First-principles data

LAK with a full core hole on r²SCAN geometries gives an O atom (neighbours Ga at 1.83 Å (which has 4 O), In at 2.05 Å (5 O), In at 2.19 Å (6 O); 2.9 Å from the defect) at an O vacancy (charge 0; the missing O was bonded to 3 In; nearest metals In at 1.7 Å, In at 1.9 Å, In at 2.6 Å, Ga at 3.4 Å and Ga at 3.5 Å) in amorphous oxide of In and Ga in the atomic ratio 1:1 (remark: such values missed their lab check; a learned potential made the glass) an E_onset(with defect) − E_onset(without defect) for the same atom's O K-edge absorption of -0.64 eV and an O K-edge XAS spectral centroid relative to that of the same atom in the absence of the defect of -0.01 eV.
PBE0-D3(BJ) predicts that the gas-phase reaction BiH2(NiPr2) → BiH + HNiPr2 has a magnitude of the imaginary frequency at the transition state of 1379 cm^-1, a r‡(Bi···H), breaking of 1.858 Å, a r‡(Bi···N), breaking of 2.299 Å and a length of the incipient N-H bond at the first-order saddle point of 1.569 Å.
rev-vdW-DF2//r²SCAN+rVV10 gives imidazole adsorbed on Si0.5Ge0.5(100)-(2×1), with one H on each dimer atom (coverage 0.82 per nm², intact) (remark: not checked against measurements; one random arrangement of the alloy) an Ead (negative values indicate attraction to the surface) of -0.33 eV.
transition-state theory on optB88-vdW//r²SCAN+rVV10 gives the reaction [C2H6N]* + Ru(tmm)(CO)3 → [C2H6N]Ru(tmm)(CO)2* + CO (Ru(tmm)(CO)3 = tricarbonyl(trimethylenemethane)ruthenium) at a full inhibitor layer of bis(dimethylamino)dimethylsilane (bound by SiMe2(NMe2)2 → SiC4H12N* + C2H6N*; 1.1 per nm²) on TiN (100), bare (surface cell area 1.78 nm², p = 10 Pa) (remark: not checked against measurements; its electronic state is in doubt; other bonds change too; with estimated vibrations) a log kb (base 10, backward reaction, s⁻¹) at 250 °C of 11.1, an Arrhenius activation energy for product desorption into the gas phase at 250 °C of 0.96 eV and a base-10 logarithm of the product desorption rate constant in s⁻¹ at 250 °C of 4.6.
r²SCAN+rVV10 predicts that rutile-structured TiO2 with Ti-site Si substitution (1 in 8 f.u.) (P-1 film, (101) orientation, epitaxially clamped to RuO2) (remark: not checked against measurements) has an average length of the bonds to titanium of 1.944 Å, a minimum Ti bond distance d_min of 1.876 Å, an effective co-ordination number of titanium of 5.8, a largest titanium shift from the ideal position of 0.15 Å, an average length of the bonds to silicon of 1.806 Å and a minimum Si bond distance d_min of 1.781 Å.
DFT-PBEsol gives a cluster of 5 Au atoms on pristine, unpassivated wurtzite ZnO(10-10) (lowest-energy isomer identified, without surface reaction) (remark: the same calculation in r2SCAN+rVV10 missed its lab check; a larger cell may hold a lower, longer shape) an Eb/n relative to isolated adatoms (positive = attractive) of 1.12 eV, a single-atom removal energy, referenced to an isolated adatom on the surface of 0.99 eV, an energy per atom relative to the bulk metal of 1.09 eV, a per-atom atomisation energy of the adsorbed cluster into gas-phase atoms, leaving the clean slab of 2.65 eV and an E_frag (3 + 2 atoms, fragments adsorbed) of 1.10 eV.
ωB97X-D3(BJ) predicts that gaseous Li(OAc)⁻ (doublet, anion of: (acetato)lithium) (remark: more diffuse functions might bind the anion more) has a distance between the central Li atom and a coordinating O atom of 1.927 Å and an O–Li–O interatomic angle of 70 deg.
r²SCAN+rVV10//rev-vdW-DF2 predicts that the reaction Al(CH3)3Br* → Al(CH3)2Br* + CH3* on Al/Sc-terminated Al3Sc(111) (remark: this method puts whole depositions too far uphill; an adsorbate has partly split) has a ΔE of reaction with adsorbates at infinite separation of -0.58 eV.
DFT-PBEsol predicts that interstitial N in 3C-SiC (F-43m) (in the lowest form on its migration path) (remark: a rival form or path lies close; not checked against measurements) has a relaxation volume ΔV_rel of the 0 charge state of 11.2 Å³.
r²SCAN+rVV10 predicts that ZrCp(NMe2)3 adsorbed on bare Mo(110) (molecular adsorption, coverage 0.89 nm⁻²) (remark: this method missed its lab check) has an Ead (negative values indicate attraction to the surface) of -3.61 eV.
LAK on r²SCAN geometries predicts that an O atom (bonded to 2 In and 1 Ga at 1.88 to 2.06 Å) in a-InGaZnO (In:Ga:Zn = 2:2:1) (quenched sample no. 5, free of defects) (remark: such values missed their lab check; a learned potential made the glass) has an electric quadrupole coupling constant C_Q of the O-17 nucleus of 5.33 MHz.
r²SCAN on HSE06 geometries gives a P-for-Si substitution next to a P-for-Si substitution in alpha-quartz SiO2 (#154) (charge +1, spin 1/2, about C1 symmetry, nucleus: O with 1 P at 1.55 Å and 1 Si at 1.67 Å, 4.24 Å from the atom with the most spin) (remark: this charge is never the stable one; in a test radical the isotropic part was over 25% off the all-electron value) a ¹⁷O hyperfine coupling (Axx + Ayy + Azz)/3 of -7.54 MHz and an electron–nuclear dipolar coupling constant T for ¹⁷O (A∥ = A_iso + 2T) of -3.27 MHz.